formula  symmetry  system  theory  remark  result  experimental value
tetragonal MgBaSbF  P4/nmm  -  r²SCAN  -  lowest optical phonon at the zone centre (negative if imaginary) 63.39 cm⁻¹; mean electronic relative permittivity 6.264; long-wavelength refractive index (mean over directions) 2.503  -
tetragonal ordered CuAl0.5Ga0.5Te2  I-4  -  PET-OMat-S (machine-learned potential)  -  lowest optical phonon at the zone centre (negative if imaginary) 52.76 cm⁻¹  -
monoclinic InNaRb2Cl4  P2/m  -  PET-OMat-S (machine-learned potential)  -  lowest optical phonon at the zone centre (negative if imaginary) 33.09 cm⁻¹  -
InGaSTe2  Cc  -1.5% biaxial strain in the (001) plane  r²SCAN  -  lowest optical phonon at the zone centre (negative if imaginary) 40.07 cm⁻¹; mean electronic relative permittivity 7.458; long-wavelength refractive index (mean over directions) 2.731  -
trigonal ordered In0.25Al0.75P  P3m1  -  r²SCAN  -  lowest optical phonon at the zone centre (negative if imaginary) 61.00 cm⁻¹; mean electronic relative permittivity 7.792; long-wavelength refractive index (mean over directions) 2.791; birefringence (extraordinary less ordinary index) 0.079  -
rhombohedral HfTeF2  R3m  -  PBEsol+D3(BJ)+SOC  -  lowest optical phonon at the zone centre (negative if imaginary) 129.7 cm⁻¹  -
monoclinic HfRb2Br4I2  C2/m  -1.2% uniaxial strain parallel to [010]  PBEsol  -  lowest optical phonon at the zone centre (negative if imaginary) 18.83 cm⁻¹; mean electronic relative permittivity 3.767; long-wavelength refractive index (mean over directions) 1.941  -
monoclinic AgRh2La2  P2/m  +2.4% equibiaxial strain in (001)  PET-MAD-S 1.6 (machine-learned potential)  -  lowest optical phonon at the zone centre (negative if imaginary) 48.60 cm⁻¹  -
tetragonal LiRh2Zr  P4/mmm  strained +1.2% in shear between [110] and [001]  HSE12  -  lowest optical phonon at the zone centre (negative if imaginary) 132.2 cm⁻¹  -
orthorhombic AgSbS  Pmn2_1  lattice fixed to that of CuSbS  PET-OMat-S (machine-learned potential)  -  lowest optical phonon at the zone centre (negative if imaginary) 12.39 cm⁻¹  -
monoclinic YLiCl4  C2/m  +1% uniaxial strain parallel to [010]  r2SCAN+D3(BJ)  -  lowest optical phonon at the zone centre (negative if imaginary) 70.71 cm⁻¹  -
MgYIr2Ga2  P-3m1  -1% biaxial strain in the (0001) plane  r²SCAN  -  lowest optical phonon at the zone centre (negative if imaginary) 75.60 cm⁻¹  -
wurtzite ZnO  P63mc  -1% uniaxial strain along [1-100]  optB88-vdW  -  lowest optical phonon at the zone centre (negative if imaginary) 92.47 cm⁻¹  -
orthorhombic CuC2N3  Cmcm  +1% equibiaxial strain in (010)  rVV10  -  lowest optical phonon at the zone centre (negative if imaginary) 12.28 cm⁻¹  -
hexagonal InKO2  P6_3/mmc  (11-20) biaxial strain, ε_∥ = +2%, ε_⊥ = 0  N12  -  lowest optical phonon at the zone centre (negative if imaginary) 39.39 cm⁻¹; mean electronic relative permittivity 3.741; long-wavelength refractive index (mean over directions) 1.934  -
CaTa2O6  C2/m  -  PBEsol  -  lowest optical phonon at the zone centre (negative if imaginary) 113.9 cm⁻¹; mean electronic relative permittivity 4.003; long-wavelength refractive index (mean over directions) 2.001  -
hexagonal Al3Ag2Sr  P6/mmm  -  PET-OMAD-S (machine-learned potential)  -  lowest optical phonon at the zone centre (negative if imaginary) 94.48 cm⁻¹  -
SnSe  P3m1  -2.4% biaxial strain in the (0001) plane  rVV10  doubtful: it relaxed to a cell whose proportions differ from the given one's by over 8%  lowest optical phonon at the zone centre (negative if imaginary) 132.5 cm⁻¹  -
trigonal Ag2SrSe2  P-3m1  -  vdW-DF2  -  lowest optical phonon at the zone centre (negative if imaginary) 45.21 cm⁻¹  -
K2Li2SnTe4  Fmm2  +3.6% biaxial strain in the (001) plane, other dimensions held  PBEsol  -  lowest optical phonon at the zone centre (negative if imaginary) 41.56 cm⁻¹  -
rhombohedral Al3AgZr2  R-3m  -  HSE06  -  lowest optical phonon at the zone centre (negative if imaginary) 114.7 cm⁻¹  -
TlSbBr6  C2/m  -  r²SCAN  -  lowest optical phonon at the zone centre (negative if imaginary) 16.51 cm⁻¹; mean electronic relative permittivity 3.924; long-wavelength refractive index (mean over directions) 1.981  -
hexagonal RhAu  P-6m2  -  PBEsol  -  lowest optical phonon at the zone centre (negative if imaginary) 74.71 cm⁻¹  -
hexagonal MoZr3C2N2  P-6m2  -  PET-OMAD-S (machine-learned potential)  -  lowest optical phonon at the zone centre (negative if imaginary) 115.9 cm⁻¹  -
orthorhombic Cu2AgAsTe4  Pmn2_1  -  PBEsol  -  lowest optical phonon at the zone centre (negative if imaginary) 29.72 cm⁻¹  -
trigonal Cd5MgSe2Te4  P3m1  -  r²SCAN  -  lowest optical phonon at the zone centre (negative if imaginary) 18.85 cm⁻¹; mean lattice thermal conductivity at 300 K 3.874 W/(m K); lattice thermal conductivity across the c axis at 300 K 4.286 W/(m K); mean lattice thermal conductivity at 300 K with a single isotope of each element 3.930 W/(m K)  -
tetragonal ordered Mg0.2Zn0.8Se  I-4m2  (001) biaxial strain, ε_∥ = -4.5%, ε_⊥ = 0  PBEsol  -  lowest optical phonon at the zone centre (negative if imaginary) 34.66 cm⁻¹; mean electronic relative permittivity 6.700; long-wavelength refractive index (mean over directions) 2.588; birefringence (extraordinary less ordinary index) 0.003  -
hexagonal AlKO2  P6_3/mmc  -  r2SCAN+D3(BJ)-ATM  -  lowest optical phonon at the zone centre (negative if imaginary) 97.84 cm⁻¹; mean electronic relative permittivity 3.051; long-wavelength refractive index (mean over directions) 1.747; birefringence (extraordinary less ordinary index) 0.019  AlKO2 (cubic, Fd-3m): refractive index 1.603 (single crystal, at 589 nm)
K3Ag3Bi2  R-3m  -  PBEsol  -  lowest optical phonon at the zone centre (negative if imaginary) 48.73 cm⁻¹  -
cubic SnO2  Pa-3  strained +0.75% in shear between [110] and [001]  PBEsol  -  lowest optical phonon at the zone centre (negative if imaginary) 93.75 cm⁻¹  -
HfMoGe4  C2/m  -  r²SCAN  -  lowest optical phonon at the zone centre (negative if imaginary) 126.7 cm⁻¹  -
Ti2WNi  Fm-3m  -  HSE06  -  lowest optical phonon at the zone centre (negative if imaginary) 198.5 cm⁻¹  -